Computed values

Task: estimate the DFT (r2SCAN) result for rhombohedral Sr₆Si₂NH (R3, no. 146) (remark: the magnetic order is undecided).
Answer: net moment 0.00 μB per atom

Task: estimate the DFT (r2SCAN) result for tetragonal CaCuH₂ (P4/mmm, no. 123).
Answer: net moment 0.00 μB per atom